Computed values

Compound & Space group & System & Method & Remark & Result \\
\hline
tetragonal BaTiO3 & P4mm & +5.4% shear strain between [100] and [001] & rigid-ion Morse (force field) & doubtful & total energy per atom referenced to zero strain 15.30 meV per atom; shearing stress 7.096 GPa \\
ZnTe & P63mc & +2% biaxial strain in the (0001) plane & r2SCAN & - & total energy per atom referenced to zero strain 6.862 meV per atom; mean biaxial stress (tension positive) 1.951 GPa \\
In$_{6}$AsP$_{5}$ & P31m & shear strain of +3% between the [11-20] and [1-100] directions & r2SCAN & - & total energy per atom referenced to zero strain 2.432 meV per atom; shearing stress 0.995 GPa \\
Ti2Pt3Ni3 & Pmmm & -1% uniaxial strain along [010] & PBEsol & - & total energy per atom referenced to zero strain 1.113 meV per atom; uniaxial stress (tension positive) -2.461 GPa \\
cubic barium hexafluorostannate (BaSnF6) & Fm-3m & (111)-plane biaxial strain: +0.8% & PBEsol & - & total energy per atom referenced to zero strain 0.232 meV per atom; mean biaxial stress (tension positive) 0.185 GPa \\
B$_{6}$NP$_{5}$ & Pmm2 & -1.5% (001) biaxial strain & PET-MAD-S 1.6 (machine-learned potential) & - & total energy per atom referenced to zero strain 6.264 meV per atom; mean biaxial stress (tension positive) -6.395 GPa \\
BeCdZnSe$_{3}$ & Imm2 & under uniaxial strain of -3.6% in the [010] direction, other dimensions fixed & PBEsol & - & total energy per atom referenced to zero strain 10.26 meV per atom; uniaxial stress (tension positive) -4.090 GPa \\
Pt$_{4}$Ag$_{3}$Sn & I4/mmm & (110) in-plane biaxial strain of +2.4%, no out-of-plane cell relaxation & r2SCAN & - & total energy per atom referenced to zero strain 20.67 meV per atom; mean biaxial stress (tension positive) 7.772 GPa \\
rutile tantalum dioxide & P4$_{2}$/mnm & -3.6% (110) biaxial strain & PET-MAD-S 1.6 (machine-learned potential) & - & total energy per atom referenced to zero strain 67.74 meV per atom; mean biaxial stress (tension positive) -29.28 GPa \\
HP-clinoenstatite magnesium metasilicate & - & +1% (100) biaxial strain & PET-MAD-S 1.6 (machine-learned potential) & - & total energy per atom referenced to zero strain 1.499 meV per atom; mean biaxial stress (tension positive) 2.314 GPa \\
Ga$_{7}$As$_{6}$Sb & R3m & (0001) in-plane biaxial strain of +3%, no out-of-plane cell relaxation & BEEF-vdW & - & total energy per atom referenced to zero strain 17.08 meV per atom; mean biaxial stress (tension positive) 3.509 GPa \\
Ca2AuO2Cl & R-3m & -1% biaxial strain in the (0001) plane & rSCAN & - & total energy per atom referenced to zero strain 1.578 meV per atom; mean biaxial stress (tension positive) -1.274 GPa \\